Computed values

compound  symmetry  case  measured  functional  remark  ionization potential [eV]
(11-20) YAgSe2 surface  #164  16.1 Å thick film  -  mBEEF  -  5.61
(001) Sr2La2O5 surface  #64  13.6 Å thick film  -  vdW-DF-C09  -  3.78
thallous bromide (TlBr)  #194  (10-10) surface, 11.6 Å thick film  -  HSE06  -  5.45
(100) Ruddlesden-Popper Ba2ZrO4 surface  #139  6.3 Å thick film  -  PBEsol  -  3.69
InGaSe2  #156  2D form, 3L  -  r²SCAN+D3(BJ)  doubtful  5.56
MgCd2ZnS4  R3m  (11-20) surface, 4.0 Å film  -  HSE06  -  6.70
YTOS (Y2Ti2O5S2)  #139  (101) surface, 7.4 Å thick film  -  PBEsol  -  4.98
BaInTaO5  C2/c  (110) surface, 11.0 Å film  -  vdW-DF3-opt1  -  5.46
(001) B-tantalum(V) oxide surface  -  8.1 Å thick film  -  PBEsol  -  8.36
(100) Rb2PtAs2 surface  #63  13.2 Å thick film  -  HLE16  -  2.95
Ca4GeS5  -  (100)-oriented film, thickness ≈ 9 Å, indices referred to the ordered cell, Zn substituted for the outermost Ca  -  r²SCAN  -  5.59
SnSSe  -  As substituting for S in a sheet, 1 in 12  -  r²SCAN  -  6.39
(100) Ag2TeS surface  #36  8.9 Å thick film  -  HSE12s  doubtful: this k-mesh is coarse for a metal  5.45
(11-20) MgPb2SSe2 surface  #156  4.1 Å thick film  -  SCAN+rVV10  -  5.42
CdHg2Te3  I-4m2  (100) surface, 9.2 Å film  -  r²SCAN  -  5.26
Ga2SeS  -  neutral S-on-Ga antisite (next to 1 Ga, 2 S and 1 Se) in a sheet, 32-atom cell  -  PBEsol  doubtful  5.65
(001) BaAs3 surface  #14  8.5 Å thick film  -  HSE06  -  3.99
(311) cuprite dicopper oxide surface  -  6.4 Å thick film  Cu2O (Pn-3m): ionisation energy 5.15 eV (photoemission threshold)  PBEsol  -  4.83
(100) Cd4ZnS4Te surface  #44  8.3 Å thick film  -  HSE06  -  5.58
(11-20) Mg4SeTe3 surface  #160  4.5 Å thick film  -  HSE06  -  6.61
(001) ScSbO4 surface  #14  13.2 Å thick film  -  SCAN+rVV10  -  7.14
(010) wolframite-type magnesium molybdate surface  -  5.7 Å thick film  -  PBEsol  -  7.04
(100) Cs2SbOF5 surface  #107  12.6 Å thick film  -  r²SCAN  -  6.27
CaPtH4  -  (001) film, about 10 Å thick (on the ordered crystal's own axes)  -  LDA  -  6.20
Mo5S3Se7  #8  2D form, 2L  -  rVV10  doubtful  5.39
(11-20) CsKZn2As2 surface  #164  8.4 Å thick film  -  HSE12  -  3.95
(100) K2NaNbSe4 surface  #121  12.0 Å thick film  -  PBEsol  -  5.60
(11-20) Mg2PbS3 surface  #164  3.8 Å thick film  -  r²SCAN+D3(BJ)  -  5.91
(010) ScAsTe surface  #62  7.8 Å thick film  -  r²SCAN+SOC  -  4.77
(110) LaTaN2O surface  #26  9.9 Å thick film  -  rev-vdW-DF2  -  5.77
La2GeI2  R-3m  sheet, 3 layers  -  rev-vdW-DF2  -  5.01
(100) Hg3STe2 surface  #44  6.7 Å thick film  -  r²SCAN+D4  -  5.28